DFT results

We ran r²SCAN+rVV10 on C4H6ON2S2 (P-1) and found that its rigidity modulus is 3.8 GPa, its Young's modulus E is 10.2 GPa, its Poisson's ratio is 0.35, its mass density is 1.61 g/cm^3, its incompressibility K is 10.7 GPa and its universal elastic anisotropy index is 8.3.

When Ba<sub>2</sub>Co<sub>5</sub>P<sub>4</sub> (C2/m) is calculated with DFT-r2SCAN, the rigidity modulus is 55.0 GPa, the Young's modulus E is 137 GPa, the Poisson's ratio is 0.25, the mass density is 6.29 g/cm^3, the incompressibility K is 88.7 GPa and the universal elastic anisotropy index is 1.3.

When La<sub>2</sub>IrPtZn<sub>4</sub> (Amm2) is calculated with DFT-r2SCAN, the rigidity modulus is 23.6 GPa, the Young's modulus E is 64.3 GPa, the Poisson's ratio is 0.36, the mass density is 9.61 g/cm^3, the incompressibility K is 68.0 GPa and the universal elastic anisotropy index is 6.9.

We ran DFT-r2SCAN on TaVW (Imma) and found that its rigidity modulus is 103 GPa, its Young's modulus E is 271 GPa, its Poisson's ratio is 0.31, its mass density is 14.3 g/cm^3, its incompressibility K is 243 GPa and its universal elastic anisotropy index is 0.06.

We ran DFT-r2SCAN on Sc<sub>2</sub>O (I4<sub>1</sub>/amd) and found that its rigidity modulus is 75.0 GPa, its Young's modulus E is 186 GPa, its Poisson's ratio is 0.24, its mass density is 3.78 g/cm^3, its incompressibility K is 120 GPa and its universal elastic anisotropy index is 0.13.

When Na<sub>4</sub>BiInO<sub>6</sub> (C2) is calculated with DFT-r2SCAN, the rigidity modulus is 52.9 GPa, the Young's modulus E is 131 GPa, the Poisson's ratio is 0.24, the mass density is 5.61 g/cm^3, the incompressibility K is 80.8 GPa and the universal elastic anisotropy index is 0.31.

When KZrS<sub>2</sub> (R-3m) is calculated with DFT-r2SCAN, the rigidity modulus is 38.8 GPa, the Young's modulus E is 96.1 GPa, the Poisson's ratio is 0.24, the mass density is 3.59 g/cm^3, the incompressibility K is 61.4 GPa and the universal elastic anisotropy index is 0.85.

We ran DFT-r2SCAN on La3Zn3In2 (Cmcm) and found that its rigidity modulus is 28.6 GPa, its Young's modulus E is 72.7 GPa, its Poisson's ratio is 0.27, its mass density is 6.73 g/cm^3, its incompressibility K is 52.7 GPa and its universal elastic anisotropy index is 0.45.